First-principles data

Task: estimate the DFT-r2SCAN result for the (131) surface of MnPd6Zn5 in Cmmm.
Answer: γ_surf 1.6 J m-2

Q: What does r2SCAN+U give for SnVO4 in I41md?
A: The density is 5.90 g/cm^3 and the formation energy with respect to competing phases is 40 meV atom⁻¹.

Q: What does DFT-r2SCAN give for CsCl-type FeAl (spin-restricted)?
A: The net magnetic moment μ is 0.0 μB/atom.

Q: What does derived from the RPA on the volume (on r2SCAN's orbitals) give for CaSO4·2H2O in C2/c?
A: The RPA mass density is 2.338 g/cm^3.
In the lab, CaSO4·2H2O (C2/c) shows a density of 2320 kg/m³ (natural).

Task: estimate the AMSET (on r2SCAN's bands) result for InAlSeS2 in Cmc21.
Answer: μe in the photovoltaic cell 76.8 cm² V⁻¹ s⁻¹ and hole mobility in the cell 14.1 cm² V⁻¹ s⁻¹

Task: estimate the DFT-r2SCAN result for Ru3Al2Si in Cmmm.
Answer: net magnetic moment μ 0.0 μB/atom

Task: estimate the DFT-r2SCAN result for YNiSi in Pnma.
Answer: bulk modulus K 116 GPa

Task: estimate the AFQMC on cohesion (against r2SCAN) result for Na2Ti2O5 in C2/m.
Answer: auxiliary-field quantum Monte Carlo correction to the cohesive energy -0.14 eV/atom

Task: estimate the DFT-r2SCAN result for the (010) face of Zn2GeS4 in Pmn21.
Answer: γ_surf 0.5 J m-2

Task: estimate the PBEsol+DMFT at 600 K with a fixed double counting result for MnFeB3 in Cmcm.
Answer: share of the density of states projected onto magnetic ions at the poorer gap edge in dynamical mean-field theory (0 if there is no gap or a wide band sets it) 0.00 %

Task: estimate the r2SCAN+U result for Sr2CrSbO6 in Fm-3m.
Answer: average volume per atom 12 Å³ per atom

Task: estimate the DFT-r2SCAN result for rutile GeO2 in P42/mnm.
Answer: density 6.22 g/cm^3, formation energy with respect to competing phases -472 meV atom⁻¹ and atomisation energy per atom 5.00 eV/atom
In the lab, GeO2 (P42/mnm) shows a density of 6.239 g/cm³ (tetragonal, 298 K) and a cohesive energy of 340.9 kcal/mol, or 4.928 eV per atom (rutile).

Q: What does DFT-r2SCAN give for VMnB3 in Cmcm?
A: The largest local moment is 2.23 μB, the volume magnetization μ0M is 0.00 T, the unsigned degree of spin polarisation at EF is 0.00 % and the energy of the lowest non-ferromagnetic order relative to the ferromagnetic state is -23 meV per magnetic atom.

Q: What does an independent-particle absorption spectrum (r2SCAN+rVV10, shifted to HSE06's gap) give for AgMg2InTe4 in I-42m (gap: HSE06, wavelength: 589, thickness: 500)?
A: The calculated energy of the absorption threshold above the fundamental gap is 0.02 eV, the real refractive index (589 nm) is 3.00 and the refractive-index anisotropy at 589 nm is 0.067.

Q: What does the RPA on a second structure type (on r2SCAN's orbitals) give for antifluorite Mg2Si?
A: The random phase approximation (RPA) energy difference, rutile type minus this structure is 220 meV atom⁻¹ and the unsigned energy difference vs. the rutile (C4) structure type within the RPA is 220 meV atom⁻¹.

Task: estimate the DFT-r2SCAN result for Ta4NiGa in P4/nbm.
Answer: bulk modulus K 211 GPa

Q: What does r2SCAN+rVV10 give for In8BiP7 in F-43m?
A: The density is 5.20 g/cm^3, the formation energy with respect to competing phases is 47 meV atom⁻¹ and the atomisation energy per atom is 3.30 eV/atom.

Task: estimate the DFT-r2SCAN result for SrTe2 in I4/mcm.
Answer: bulk modulus K 35 GPa

Task: estimate the DFT-r2SCAN result for Ce3As2N2 in R-3m.
Answer: modulus of elasticity in shear 47 GPa and modulus of elasticity in tension 122 GPa

Task: estimate the the Wannier-Mott model (on r2SCAN's masses and permittivity) result for RbInTe2 in I4/mcm (remark: by the Wannier-Mott model).
Answer: calculated exciton binding energy included in the optical gap 0.10 eV

Task: estimate the PBEsol+DMFT at 600 K with a fixed double counting result for NbCo2Pd in R-3m.
Answer: share of the density of states projected onto magnetic ions at the poorer gap edge in dynamical mean-field theory (0 if there is no gap or a wide band sets it) 0.00 %

Task: estimate the DFT-r2SCAN result for the (2-21) face of Hf3Ni7 in P-1 (spin-restricted).
Answer: γ_surf 2.5 J m-2

Task: estimate the r2SCAN+U result for Na3FeO3 in Cc.
Answer: E_form -1.7 eV/atom

Q: What does DFT-r2SCAN give for K2Mg2Si2O7 in P-31m?
A: The density is 3.34 g/cm^3, the formation energy with respect to competing phases is 12 meV atom⁻¹ and the atomisation energy per atom is 5.45 eV/atom.